Computed values

InTiN2 (indium titanium nitride) in P3 was studied in r2SCAN meta-GGA, where its E_f equals -1.0 eV/atom.